Calculated properties

With PBEsol ΔSCF on r²SCAN geometries, we obtain for an added Si atom (bonded to 1 C at 1.99 Å, 2 Al at 2.72 to 2.73 Å and 1 Hf at 3.22 Å; in the electrode's outer plane) at Si on Ti's site (in the electrode's outer plane) in a stack of monoclinic HfO2(001) sandwiched between Ti3AlC(001) electrodes (remark: atoms' shifts narrowly missed their lab check; one small model of the interface; atoms move off their sites; the stack's own moments are left out; the oxide's binding energies are probably too high) a Si 2p XPS peak position in binding energy (EF = 0, calibrated to one measured peak) of 100.05 eV.